First-principles data

L12 TiCo3 (Pm-3m) (wavelength: 633, thickness: 10) was studied in r²SCAN, where its CIE 1976 a,b chroma equals 4, its solar absorptance αs (flat surface) equals 39 %, its daylight transmittance at a film thickness of 10 nm equals 9 %, its width of the photon-energy interval showing hyperbolic behaviour equals 0.00 eV and its variation of reflectance R with polarisation at 633 nm equals 0 points. Within GGA-PBEsol, SrTlPb2 (P4/mmm) (wavelength: 532, thickness: 10) is found to have a CIE 1976 a,b chroma of 1, a solar absorptance αs (flat surface) of 21 %, a daylight transmittance at a film thickness of 10 nm of 24 %, a width of the photon-energy interval showing hyperbolic behaviour of 0.00 eV and a variation of reflectance R with polarisation at 532 nm of 4 points. Y7Ru2Rh4Cl2 (I4/mmm) (wavelength: 633, thickness: 10) was studied in r2SCAN+rVV10, where its CIE 1976 a,b chroma equals 7, its solar absorptance αs (flat surface) equals 45 %, its daylight transmittance at a film thickness of 10 nm equals 44 %, its width of the photon-energy interval showing hyperbolic behaviour equals 0.00 eV and its variation of reflectance R with polarisation at 633 nm equals 6 points. Within GGA-PBEsol, Hf2NCl2 (P-3m1) (wavelength: 633, thickness: 10) is found to have a CIE 1976 a,b chroma of 12, a solar absorptance αs (flat surface) of 49 %, a daylight transmittance at a film thickness of 10 nm of 65 %, a width of the photon-energy interval showing hyperbolic behaviour of 1.14 eV and a variation of reflectance R with polarisation at 633 nm of 28 points. SrTl4 (I4/m) (wavelength: 800, thickness: 10) was studied in GGA-PBEsol, where its CIE 1976 a,b chroma equals 5, its solar absorptance αs (flat surface) equals 25 %, its daylight transmittance at a film thickness of 10 nm equals 16 %, its width of the photon-energy interval showing hyperbolic behaviour equals 0.00 eV and its variation of reflectance R with polarisation at 800 nm equals 1 points. Within GGA-PBE, Ba2IrC2 (P-3m1) (wavelength: 633, thickness: 10) is found to have a CIE 1976 a,b chroma of 1, a solar absorptance αs (flat surface) of 62 %, a luminous transmittance T_lum at a film thickness of 10 nm of 46 % and a width of the photon-energy interval showing hyperbolic behaviour of 0.00 eV. HfMo8Ga (R-3m) (wavelength: 633, thickness: 10) was studied in r²SCAN, where its CIE 1976 a,b chroma equals 1, its solar absorptance αs (flat surface) equals 36 %, its luminous transmittance T_lum at a film thickness of 10 nm equals 13 % and its width of the photon-energy interval showing hyperbolic behaviour equals 0.00 eV. NbSbSeS (P3m1) (wavelength: 633, thickness: 10) was studied in r²SCAN, where its CIE 1976 a,b chroma equals 4, its solar absorptance αs (flat surface) equals 46 %, its daylight transmittance at a film thickness of 10 nm equals 32 %, its width of the photon-energy interval showing hyperbolic behaviour equals 0.77 eV and its variation of reflectance R with polarisation at 633 nm equals 10 points. CaPd2Ga2 (I4/mmm) (wavelength: 633, thickness: 10) was studied in GGA-PBE, where its CIE 1976 a,b chroma equals 18, its solar absorptance αs (flat surface) equals 31 %, its daylight transmittance at a film thickness of 10 nm equals 45 %, its width of the photon-energy interval showing hyperbolic behaviour equals 0.00 eV and its variation of reflectance R with polarisation at 633 nm equals 10 points. Within GGA-PBE, SrPd2Si2 (I4/mmm) (wavelength: 633, thickness: 10) is found to have a CIE 1976 a,b chroma of 21, a solar absorptance αs (flat surface) of 38 %, a luminous transmittance T_lum at a film thickness of 10 nm of 51 % and a width of the photon-energy interval showing hyperbolic behaviour of 0.00 eV. Sr3Hg6Cd5Te2 (R-3m) (wavelength: 633, thickness: 10) was studied in r2SCAN+rVV10, where its CIE 1976 a,b chroma equals 7, its solar absorptance αs (flat surface) equals 28 %, its daylight transmittance at a film thickness of 10 nm equals 24 %, its width of the photon-energy interval showing hyperbolic behaviour equals 0.65 eV and its variation of reflectance R with polarisation at 633 nm equals 5 points.